Crystal; Symmetry; Theory; Result
F6HgKPd; C2; HSE06; theoretical least direct gap 3.07 eV
C8H8N6NiS2; P21/c; HSE06; theoretical least direct gap 4.19 eV
BaO6SnSrZr; F-43m; HSE06; "theoretical least direct gap 6.02 eV; theoretical band gap with spin-orbit coupling 6.01 eV; theoretical least direct gap with spin-orbit coupling 6.01 eV"
Pb2HfO6; P42/mnm; HSE06; "theoretical least direct gap 2.10 eV; theoretical band gap with spin-orbit coupling 2.14 eV; theoretical least direct gap with spin-orbit coupling 2.14 eV"
Ba3Sr3Bi2N2; P63/mmc; HSE06; "theoretical least direct gap 1.31 eV; theoretical band gap with spin-orbit coupling 0.95 eV; theoretical least direct gap with spin-orbit coupling 0.95 eV"
Ca3P2; P-3m1; HSE06; "theoretical least direct gap 2.63 eV; theoretical band gap with spin-orbit coupling 1.95 eV"
MnH2Br6; C2/c; HSE06; theoretical least direct gap 0.90 eV
Li2O4SrZr; I-42m; r2SCAN; theoretical least direct gap 5.69 eV
BaCl9Cs3Sr2; P-3m1; HSE06; "theoretical least direct gap 6.30 eV; theoretical band gap with spin-orbit coupling 6.19 eV"
SrPdPuO6; P-31c; HSE06; theoretical least direct gap 2.62 eV
K2LiO4Re; I-4; HSE06; "theoretical least direct gap 3.06 eV; theoretical band gap with spin-orbit coupling 2.86 eV; theoretical least direct gap with spin-orbit coupling 2.94 eV"
BPSe4; I-4; r2SCAN; theoretical least direct gap 1.93 eV
Cs2GaH3O14P4; P21/c; HSE06; "theoretical least direct gap 7.09 eV; theoretical band gap with spin-orbit coupling 7.09 eV"
BaF6Ni; R-3m; r2SCAN+U; theoretical least direct gap 2.71 eV
Li2MnRuO6; C2; HSE06; theoretical least direct gap 1.60 eV
F6IrRbTl; P-31c; HSE06; theoretical least direct gap 2.14 eV